Simulation summary

With PET-OMat-S (machine-learned potential), we obtain for Pt2AgCo3Sb6 in R-3, No. 148 a K_0 of 111 GPa.

Calculations on FeLa2O4 in Fmmm, No. 69 with CHGNet 0.3.0 (machine-learned potential) yield a K_0 of 130 GPa.

With PET-MAD-S 1.6 (machine-learned potential), we obtain for Al4Pt2WTi in Pmm2, No. 25 a K_0 of 162 GPa.

With r²SCAN, we obtain for TiZrCa2N4 in P4mm, No. 99 a K_0 of 131 GPa.

With GGA-PBEsol, we obtain for W2La8Te4SeS in C2/m, No. 12 (in the unit cell of La8Sb2Te4SeS) a K_0 of 50 GPa.

Calculations on In3PAsSb in P3m1, No. 156 with PET-OMat-S (machine-learned potential) yield a K_0 of 45 GPa.

Calculations on MgGeAs2 in P-4m2, No. 115 with PET-OMat-S (machine-learned potential) yield a K_0 of 50 GPa.

With GGA-PBEsol, we obtain for Rb2GeBr4 in I4/mmm a K_0 of 19 GPa.

With HSE06+D3, we obtain for Se2O in C2, No. 5 (remark: doubtful: it relaxed to a cell whose proportions differ from the given one's by over 8%) a K_0 of 16 GPa.

Calculations on Pd2PtCd in P4/mmm, No. 123 with GGA-PBEsol yield a K_0 of 186 GPa.

With r²SCAN, we obtain for GaRuCr in P3m1, No. 156 a K_0 of 179 GPa.

Calculations on ZrPtIn in P-62m with MACE-MPA-0 (machine-learned potential) yield a K_0 of 129 GPa.

Calculations on ZnAu6Sc in C2/m, No. 12 (atomic ordering with C2/m symmetry) with MACE-MPA-0 (machine-learned potential) yield a K_0 of 116 GPa.

With PET-OMat-S (machine-learned potential), we obtain for Al3CuAs2Se2 in P-4m2, No. 115 a K_0 of 65 GPa.

With rigid-ion Morse (force field), we obtain for SrMg2Ti2O7 in Cm (Cm order with 50% unlike pairs) a K_0 of 126 GPa.

With r²SCAN, we obtain for Ag3VSSe3 in R3m a K_0 of 23 GPa.

Calculations on IrMg2O4 in P2/m, No. 10 with GGA-PBEsol (remark: doubtful) yield a K_0 of 136 GPa.

Calculations on Ge2HfSiO8 in Pmmm, No. 47 (in the unit cell of Ge2TiSiO8) with GGA-PBEsol yield a K_0 of 310 GPa.

With PET-OMat-S (machine-learned potential), we obtain for AgNi3 in Pm-3m, No. 221 a K_0 of 166 GPa.

Calculations on kotulskite (PdTe) in P63/mmc with PET-OMAD-S (machine-learned potential) yield a K_0 of 109 GPa.

With PET-OMat-S (machine-learned potential), we obtain for In4NP3 in P3m1, No. 156 a K_0 of 65 GPa.

Calculations on BiPu4Sb3 in Pm-3m, No. 221 with GGA-PBEsol yield a K_0 of 61 GPa.

Calculations on BiCa2I in Imma, No. 74 with MACE-MPA-0 (machine-learned potential) yield a K_0 of 31 GPa.

Calculations on Mg3BN3 in P4/mmm with SOGGA11 yield a K_0 of 116 GPa.

Calculations on Al3Au7 in C2/m, No. 12 with PET-MAD-S 1.6 (machine-learned potential) yield a K_0 of 100 GPa.

Calculations on Al5Rh4Nb in P4/mmm, No. 123 with PET-OMAD-S (machine-learned potential) yield a K_0 of 178 GPa.

With SevenNet-0 (machine-learned potential), we obtain for W5Ta2 in C2/m, No. 12 a K_0 of 294 GPa.

With GGA-PBEsol, we obtain for Co2BC3 in Fmmm, No. 69 a K_0 of 260 GPa.

With MACE-MPA-0 (machine-learned potential), we obtain for ZnHg2Cd3Se6 in P3m1, No. 156 a K_0 of 41 GPa.

Calculations on Zn2IrSc3 in P4/mmm, No. 123 with PET-OMat-S (machine-learned potential) yield a K_0 of 93 GPa.

With r²SCAN, we obtain for WRhPd6 in P4/mmm a K_0 of 222 GPa.

With PET-OMat-S (machine-learned potential), we obtain for SnAu4Ba in F-43m, No. 216 a K_0 of 78 GPa.